crystal; space group; system; method; remark; result
TiNbGaAl; No. 47; (100) in-plane biaxial strain of +2%; PET-OMat-S (machine-learned potential); -; "energy relative to the unstrained cell 5.108 meV/atom; mean in-plane stress, positive in tension 2.215 GPa"
SrAg₂SiS₄; No. 23; -; DFT-r2SCAN; without LO-TO splitting; highest zone-center phonon frequency 512 cm-1